| Compound | System | Functional | Remark | Result |
|---|---|---|---|---|
| homogeneous gas reaction in which Rh(CH<sub>2</sub>CHCH<sub>2</sub>)(CO)<sub>2</sub> oxidatively adds H<sub>2</sub>O to afford RhH(CH<sub>2</sub>CHCH<sub>2</sub>)(OH)(CO)<sub>2</sub> | - | PW6B95-D3(BJ)//ωB97X-D3(BJ) | the same calculation in ωB97M-V missed its lab check on activation energies | activation enthalpy at 298 K (from separated reactants, singlet path) 181.2 kJ/mol |
| gas-phase protolysis Ir(EtCp)(chd) + HI → Ir(chd)I + EtCpH | EtCpH: 1-ethylcyclopentadiene, chd: 1,3-cyclohexadiene | r2SCAN-D4//ωB97X-D3(BJ) | the same calculation in ωB97M-V missed its lab check on activation energies; the saddle lies below the separated products | activation enthalpy at 298 K (from separated reactants, singlet path) 60.1 kJ/mol |
| gas-phase reaction As(OMe)3 → AsH(OMe)2 + HCHO | - | PBE0-D3(BJ) | not checked against measurements | activation enthalpy at 298 K (one step) 206.9 kJ/mol; activation entropy at 298 K and 1 bar (one step) -16 J/(mol K) |
| gas-phase reaction Al(MeCp)(CH3)2 → AlH(CH3)2 + cyclo[C(CH2)CHCHCHCH] | - | r2SCAN+rVV10//PBE0-D3(BJ) | the same calculation in ωB97M-V missed its lab check on main-group barriers; the saddle lies below the separated products; a bond opens before this saddle, over an unknown barrier | activation enthalpy at 298 K (one step) 168.5 kJ/mol |
| the gas-phase protolysis WF6 + HCOOH → W(HCOO)F5 + HF | - | CCSD(T)//ωB97X-D3(BJ) (ωB97X-V for some structures) | the same calculation in ωB97M-V missed its lab check on activation energies; its basis overbinds saddles with such heavy atoms, so the barrier is probably too low | activation enthalpy at 298 K (from separated reactants, singlet path) 54.0 kJ/mol |
| gas-phase reaction Hf(N(CH3)2)3Cp + cyclo[NHSiH2NHSiH2] → Hf(cyclo[NSiH2NHSiH2])(N(CH3)2)3 + CpH | second reactant: a molecular model of a silazane ring of two Si; surface modeled: silicon nitride | ωB97M-V//ωB97X-D3(BJ) | not checked against measurements; a structure keeps a stray imaginary mode | activation enthalpy at 298 K (from separated reactants, singlet path) 102.5 kJ/mol |
| gas-phase reaction HfCp2Me2 + HF → HfCp2MeF + CH4 | - | ωB97M(2)//PBE0-D3(BJ) | not checked against measurements; the reactants first form a complex; the barrier from the reactants' complex may be much higher | activation enthalpy at 298 K (one step, from separated reactants) 2.4 kJ/mol |
| gas-phase reaction SiH3(hmds) → SiH2 + SiMe3(NHSiMe3) | hmds: bis(trimethylsilyl)amido | ωB97M(2)//PBE0-D3(BJ) | not checked against measurements | activation enthalpy at 298 K (one step) 297.3 kJ/mol |
| gas-phase reaction SiH3(NEt2) → SiH3(NHEt) + C2H4 | - | ωB97M(2)//PBE0-D3(BJ) | not checked against measurements | activation enthalpy at 298 K (one step) 286.9 kJ/mol |
| the gas-phase addition MoOF4 + HI → Mo(OH)F4I | - | CCSD(T)//ωB97X-D3(BJ) | not checked against measurements; its basis overbinds saddles with such heavy atoms, so the barrier is probably too low | activation enthalpy at 298 K (from separated reactants, singlet path) 121.9 kJ/mol |
| the gas-phase addition RuO4 + H2O → RuO3(OH)2 | - | PBE0-D3(BJ)//ωB97X-D3(BJ) | not checked against measurements | activation enthalpy at 298 K (from separated reactants, singlet path) 123.0 kJ/mol |
| gas-phase reaction BH2(OEt) → BH3 + MeCHO | - | PBE0-D3(BJ) | not checked against measurements; the saddle lies below the separated products | activation enthalpy at 298 K (one step) 196.4 kJ/mol; activation entropy at 298 K and 1 bar (one step) 0 J/(mol K) |
| the gas-phase reaction NH3 + Si(OCH3)(OSiH3)3 → Si(OH)(OSiH3)3 + CH3NH2 | second reactant: a molecular model of a methoxy group; surface modeled: silica | ωB97M-V//ωB97X-D3(BJ) | not checked against measurements | activation enthalpy at 298 K (from separated reactants, singlet path) 285.7 kJ/mol |
| gas-phase abstraction Ni(dmap)2 + OH → Ni(CH3N(CH3)CH2CH(CH2)O)(dmap) + H2O | dmap: 1-dimethylamino-2-propoxide | PBE0-D3(BJ)//ωB97X-D3(BJ) | the same calculation in ωB97M-V missed its lab check on activation energies | activation enthalpy at 298 K (from separated reactants, doublet path) -33.9 kJ/mol |
| the gas-phase protolysis SiHCl3 + (CH3)3CNH2 → SiCl3NHC(CH3)3 + H2 | - | CCSD(T)//ωB97X-D3(BJ) | the same calculation in ωB97M-V missed its lab check on activation energies | activation enthalpy at 298 K (from separated reactants, singlet path) 148.2 kJ/mol |
| gas-phase reaction HfCl4 + Si(OH)(OSiH3)3 → Hf(OSi(OSiH3)3)Cl3 + HCl | second reactant: a molecular model of a lone silanol; surface modeled: silica | PW6B95-D3(BJ)//ωB97X-D3(BJ) | not checked against measurements; the saddle lies below the separated products; another of the model's groups binds in the highest saddle, which may lie too low | activation enthalpy at 298 K (from separated reactants, singlet path) -30.8 kJ/mol |